Computed values

Calculations on Cs<sub>2</sub>CdZnF<sub>6</sub> [Fm-3m, cubic] with PBEsol yield a compression modulus of 71 GPa.
Calculations on PbCdS<sub>2</sub> [R-3m, rhombohedral] (at 1.5 GPa) with PET-OMat-S (machine-learned potential) yield a mean atomic volume of 23.3 Å³ per atom.
Calculations on FeRhAl<sub>2</sub> [P4/mmm, tetragonal] with SevenNet-0 (machine-learned potential) yield a ΔE<sub>f</sub> of -0.75 eV/atom.
With HSE06+D3, we obtain for Sb4TeSe3I4 [P3m1] a mean atomic volume of 34.2 Å³ per atom.
With r2SCAN+D3(BJ)-ATM, we obtain for Sc<sub>4</sub>Ir<sub>3</sub> [R-3m, rhombohedral] (-1% uniaxial strain along [11-20]) an average DOS within approximately ±0.2 eV of the Fermi level of 0.573 states/eV per atom.
Calculations on Cu<sub>2</sub>CoSn [R3m, rhombohedral] (at 2.5 GPa) with r2SCAN yield a calculated band gap E<sub>g</sub> of 0.00 eV.
Calculations on Mo<sub>2</sub>WN [P6<sub>3</sub>/mmc, hexagonal] with r2SCAN+rVV10 yield a mean atomic volume of 13.1 Å³ per atom.
Calculations on HgSb<sub>2</sub>SeSCl<sub>2</sub> [Cm, monoclinic] (+1% biaxial strain in the (100) plane) with PBEsol yield a strain energy per atom of 0.378 meV atom⁻¹ and an average in-plane stress (tensile positive) of 0.357 GPa.
Calculations on WRu<sub>5</sub> [P-62m, hexagonal] with MACE-MPA-0 (machine-learned potential) yield a compression modulus of 366 GPa.
With OFR2, we obtain for LaCo<sub>2</sub> [Fd-3m, cubic] (spins ferromagnetic) an average DOS within approximately ±0.2 eV of the Fermi level of 0.799 states/eV per atom and a maximum local spin moment of 0.778 Bohr magnetons.
With SevenNet-0 (machine-learned potential), we obtain for SrCuBr4 [I4/mcm] (remark: without LO-TO splitting) a maximum zone-center phonon frequency (no LO-TO splitting) of 190 1/cm.
Calculations on ScZr2As [Cmcm] with WC yield an average DOS within approximately ±0.2 eV of the Fermi level of 1.012 states/eV per atom.